Calculated properties

Calculations on Zn2AuSc3 [P4/mmm] with r²SCAN (remark: metallic, and in good metals electrons carry most of the heat) yield a bulk-to-shear modulus ratio of 1.86, a speed of longitudinal sound waves of 4.79 km s⁻¹, a transverse wave speed c_T of 2.68 km s⁻¹, a v_m of 2.98 km s⁻¹, a Θ_D of 334 K and a minimal lattice thermal conductivity (k_min) of 0.80 W m⁻¹ K⁻¹.
Calculations on IrTeSe [P3m1] with r²SCAN+rVV10 (remark: metallic, and in good metals electrons carry most of the heat) yield a bulk-to-shear modulus ratio of 2.64, a speed of longitudinal sound waves of 3.19 km s⁻¹, a transverse wave speed c_T of 1.60 km s⁻¹, a v_m of 1.80 km s⁻¹, a Θ_D of 191 K and a minimal lattice thermal conductivity (k_min) of 0.45 W m⁻¹ K⁻¹.
With r²SCAN, we obtain for Al2ZrSc3 [P4/mmm] (remark: metallic, and in good metals electrons carry most of the heat) a bulk-to-shear modulus ratio of 1.72, a speed of longitudinal sound waves of 6.17 km s⁻¹, a transverse wave speed c_T of 3.53 km s⁻¹, a v_m of 3.92 km s⁻¹, a Θ_D of 424 K and a minimal lattice thermal conductivity (k_min) of 0.97 W m⁻¹ K⁻¹.
Calculations on SnPtRh6 [C2/m] with r²SCAN (remark: metallic, and in good metals electrons carry most of the heat) yield a bulk-to-shear modulus ratio of 2.31, a speed of longitudinal sound waves of 5.35 km s⁻¹, a transverse wave speed c_T of 2.81 km s⁻¹, a v_m of 3.14 km s⁻¹, a Θ_D of 382 K and a minimal lattice thermal conductivity (k_min) of 1.0 W m⁻¹ K⁻¹.
With r²SCAN, we obtain for BaAuF4 [I4/mcm] a bulk-to-shear modulus ratio of 3.88, a speed of longitudinal sound waves of 3.49 km s⁻¹, a transverse wave speed c_T of 1.53 km s⁻¹, a v_m of 1.72 km s⁻¹, a Θ_D of 195 K and a minimal lattice thermal conductivity (k_min) of 0.53 W m⁻¹ K⁻¹.
With r²SCAN, we obtain for Co3Fe13 [P4/mmm] (remark: metallic, and in good metals electrons carry most of the heat) a bulk-to-shear modulus ratio of 2.14, a speed of longitudinal sound waves of 6.18 km s⁻¹, a transverse wave speed c_T of 3.32 km s⁻¹, a v_m of 3.70 km s⁻¹, a Θ_D of 489 K and a minimal lattice thermal conductivity (k_min) of 1.4 W m⁻¹ K⁻¹.
Calculations on Pd3Ba8P [R-3m] with r²SCAN+rVV10 (remark: metallic, and in good metals electrons carry most of the heat) yield a bulk-to-shear modulus ratio of 2.50, a speed of longitudinal sound waves of 2.25 km s⁻¹, a transverse wave speed c_T of 1.15 km s⁻¹, a v_m of 1.29 km s⁻¹, a Θ_D of 107 K and a minimal lattice thermal conductivity (k_min) of 0.20 W m⁻¹ K⁻¹.
With r²SCAN, we obtain for Ni5Pr2B4 [C2/m] (remark: metallic, and in good metals electrons carry most of the heat) a bulk-to-shear modulus ratio of 2.10, a speed of longitudinal sound waves of 5.81 km s⁻¹, a transverse wave speed c_T of 3.13 km s⁻¹, a v_m of 3.50 km s⁻¹, a Θ_D of 449 K and a minimal lattice thermal conductivity (k_min) of 1.2 W m⁻¹ K⁻¹.
Calculations on La4Cu [I4/m] with r²SCAN (remark: metallic, and in good metals electrons carry most of the heat) yield a bulk-to-shear modulus ratio of 1.74, a speed of longitudinal sound waves of 2.88 km s⁻¹, a transverse wave speed c_T of 1.64 km s⁻¹, a v_m of 1.82 km s⁻¹, a Θ_D of 170 K and a minimal lattice thermal conductivity (k_min) of 0.34 W m⁻¹ K⁻¹.
Calculations on Nb2P5 [Pnma] with r²SCAN (remark: metallic, and in good metals electrons carry most of the heat) yield a bulk-to-shear modulus ratio of 1.65, a speed of longitudinal sound waves of 7.26 km s⁻¹, a transverse wave speed c_T of 4.20 km s⁻¹, a v_m of 4.66 km s⁻¹, a Θ_D of 551 K and a minimal lattice thermal conductivity (k_min) of 1.4 W m⁻¹ K⁻¹.
With r²SCAN, we obtain for La2Co4InGe3 [P-4m2] (remark: metallic, and in good metals electrons carry most of the heat) a bulk-to-shear modulus ratio of 1.69, a speed of longitudinal sound waves of 4.52 km s⁻¹, a transverse wave speed c_T of 2.60 km s⁻¹, a v_m of 2.88 km s⁻¹, a Θ_D of 325 K and a minimal lattice thermal conductivity (k_min) of 0.78 W m⁻¹ K⁻¹.
With r²SCAN, we obtain for Li2CaSiO4 (lithium calcium silicate) [I-42m] a bulk-to-shear modulus ratio of 1.70, a speed of longitudinal sound waves of 7.86 km s⁻¹, a transverse wave speed c_T of 4.51 km s⁻¹, a v_m of 5.01 km s⁻¹, a Θ_D of 687 K and a minimal lattice thermal conductivity (k_min) of 2.0 W m⁻¹ K⁻¹.
Calculations on PuTcB2 [Pnma] with r²SCAN (remark: metallic, and in good metals electrons carry most of the heat) yield a bulk-to-shear modulus ratio of 1.83, a speed of longitudinal sound waves of 5.23 km s⁻¹, a transverse wave speed c_T of 2.94 km s⁻¹, a v_m of 3.27 km s⁻¹, a Θ_D of 418 K and a minimal lattice thermal conductivity (k_min) of 1.1 W m⁻¹ K⁻¹.
Calculations on SnCs4O4 [P21/c] with r²SCAN+rVV10 yield a bulk-to-shear modulus ratio of 2.89, a speed of longitudinal sound waves of 2.83 km s⁻¹, a transverse wave speed c_T of 1.38 km s⁻¹, a v_m of 1.55 km s⁻¹, a Θ_D of 157 K and a minimal lattice thermal conductivity (k_min) of 0.36 W m⁻¹ K⁻¹.
With r²SCAN, we obtain for Fe3V2Ta [P4/mmm] (remark: metallic, and in good metals electrons carry most of the heat) a bulk-to-shear modulus ratio of 1.62, a speed of longitudinal sound waves of 5.18 km s⁻¹, a transverse wave speed c_T of 3.01 km s⁻¹, a v_m of 3.34 km s⁻¹, a Θ_D of 421 K and a minimal lattice thermal conductivity (k_min) of 1.1 W m⁻¹ K⁻¹.
With r²SCAN+U+rVV10, we obtain for arupite (Ni3(PO4)2·8H2O) a bulk-to-shear modulus ratio of 1.71, a speed of longitudinal sound waves of 5.88 km s⁻¹, a transverse wave speed c_T of 3.37 km s⁻¹, a v_m of 3.75 km s⁻¹, a Θ_D of 566 K and a minimal lattice thermal conductivity (k_min) of 1.8 W m⁻¹ K⁻¹.